Calculated properties

formula  symmetry  theory  electron effective mass [electron masses]
CrV₁₆O₄₁  Pmm2  r2SCAN+U+rVV10  6.40
Sr3In2P4  C2/c  r2SCAN+rVV10  0.46
C₄H₆N₄O  P2₁/c  r2SCAN+rVV10  6.60
C₈H₁₂I₂  C2/c  r2SCAN+rVV10  2.10
ZrH₂I₂Br₂  C2/m  r2SCAN+rVV10  0.76
Tl3NpPu2Te6  C2/m  r2SCAN+rVV10  13.00
Ac₂SbH₃  C2/m  r2SCAN  0.46
RbZn(HSeO₃)₂Cl  P2/c  r2SCAN  1.50
CaNiCrO(PO₄)₂  Pnma  r2SCAN+U  19.00
C₁₆H₁₂N₂O₅Zn  P2₁  r2SCAN+rVV10  29.00
ordered Na₀.₅Li₁.₅Si₃  Pnma  r2SCAN  0.88
K₃Al₂H₉  P6₃/mmc  r2SCAN  0.58
Cu3ScSe3  R-3  r2SCAN  1.30
Tl₂CuCdCl₆  I4/m  r2SCAN+rVV10  4.00
MgS2O6·6H2O  P-1  r2SCAN+rVV10  1.10
half-Heusler TmNiSb  -  r2SCAN  0.64